Simulation summary

Formula & Space group & System & Theory & Relative energy ΔE_PBEsol referenced to the lower-energy structure reported for the trial [meV per atom] \\
\hline
YNiSi & Pnma & compare: structure & PBEsol against the same structure relaxed again & -23 \\
rock-salt HfN & - & compare: structure & PBEsol against the same structure relaxed again & 19 \\